| Formula | Space group | Case | Method | Result |
|---|---|---|---|---|
| Pt₃HgIn₂ | P4/mmm, No. 123 | +4.5% biaxial (001) strain at constant perpendicular cell length | DFT-r2SCAN | mean distance to the closest neighbouring atom 2.896 Å; smallest first-neighbour distance of platinum 2.838 Å; longest Pt–neighbour distance in the first coordination sphere 3.200 Å |
| Hf₂TaSi₂Ge | Cmmm, No. 65 | - | r2SCAN+SOC | cell volume per atom 17.1 Å³ per atom |